MgHfO3 (R3c) by r2SCAN => temperature derivative of the valence band maximum energy at room temperature without thermal expansion 0.47 meV/K, shift of the valence band top due to zero-point vibrations in a fixed cell 332 meV, phonon-induced shift of the valence band top at room temperature in a fixed cell 408 meV
ZnAlON (Pmc2₁) by r2SCAN => largest linear electro-optic coefficient 2.19 pm/V, maximum electro-optic figure of merit n³r 19.6 pm/V, maximum electro-optic figure of merit n³r/ε (ε along the field) 2.25 pm/V
BeGeN₂ (Pna2₁) by r2SCAN => N rms displacement from equilibrium along a, ⟨u_a²⟩^(1/2), at 298 K 0.057 angstrom, r.m.s. amplitude of vibration of nitrogen parallel to the b axis at 298 K 0.057 angstrom, rms displacement of N along c at 298 K 0.056 angstrom
Ba₃Lu₄O₉ (R3) by r2SCAN => Psp 2.2 μC/cm2, upper bound on the polarization switching barrier 1.6 meV per atom, polar double-well depth (upper bound) 1.6 meV per atom, intrinsic coercive field Ec (upper bound) 11.3 MV/cm, energy of the nonpolar reference structure relative to the polar phase 1.6 meV per atom